Calculations on interstitial Na at the 90° Shockley partial in Si (Fd-3m) (Burgers vector 1/6⟨112⟩, line along ⟨110⟩, glide plane (111), core structure: glide set, with the double-period reconstruction, one defect per 15.4 Å of line) with HSE06 on r2SCAN geometries (remark: the same calculation in r2SCAN missed its lab check) yield a defect–dislocation interaction energy at defect charge q = +1, with attraction counted as positive of 1.31 eV.

With HSE06 on r2SCAN geometries, we obtain for Ge-site Pb impurity at the 30-degree Shockley partial dislocation in Ge (Fd-3m) (Burgers vector 1/6⟨112⟩, line along ⟨110⟩, glide plane (111), core structure: glide set, with its core atoms paired along the line, one defect per 16.1 Å of line) (remark: the same calculation in r2SCAN missed its lab check in Si; an electronic state is unsure) a dislocation binding energy for a Fermi level 0.11 eV above the valence band maximum, positive if attractive of 0.33 eV and a dislocation binding energy for a Fermi level 0.61 eV above the valence band maximum, positive if attractive of 0.33 eV.

Calculations on substitutional Si on the B site at the As-core 30° Shockley partial in BAs (F-43m) (Burgers vector 1/6⟨112⟩, line along ⟨110⟩, glide plane (111), core structure: glide set, with its core atoms paired along the line, one defect per 13.5 Å of line) with HSE06 on r2SCAN geometries (remark: the same calculation in r2SCAN missed its lab check in Si; includes the potential of a charged line, which depends on the cell) yield a dislocation binding energy for a Fermi level 0.12 eV above the valence band maximum, positive if attractive of 0.37 eV and a dislocation binding energy for a Fermi level 1.16 eV above the valence band maximum, positive if attractive of 1.25 eV.

Calculations on P on C's site at the Si core of the basal 90° Shockley partial in SiC (P63mc) (4H polytype, Burgers vector 1/3⟨1-100⟩, line along ⟨11-20⟩, glide plane (0001), core structure: glide set, with the double-period reconstruction, one defect per 12.3 Å of line) with HSE06 on r2SCAN geometries (remark: the same calculation in r2SCAN missed its lab check in Si) yield a defect–dislocation interaction energy at defect charge q = +1, with attraction counted as positive of 1.62 eV.

With HSE06 on r2SCAN geometries, we obtain for Cd on In's site at the P core of the 30° Shockley partial in InP (F-43m) (Burgers vector 1/6⟨112⟩, line along ⟨110⟩, glide plane (111), core structure: glide set, with its core atoms paired along the line, one defect per 16.7 Å of line) (remark: the same calculation in r2SCAN missed its lab check in Si; includes the potential of a charged line, which depends on the cell) a defect–dislocation interaction energy at defect charge q = -1, with attraction counted as positive of 0.41 eV.

Calculations on osmium replacing aluminum at the 60-degree (1/2)⟨110⟩ dislocation in Al (Fm-3m) (Burgers vector b = 1/2⟨110⟩, ξ = ⟨110⟩, glide on (111), linear defect density of 1 per 8.5 Å) with r2SCAN on PBEsol geometries (remark: this method missed its lab check) yield a binding energy to the dislocation (positive = attractive) of 0.23 eV.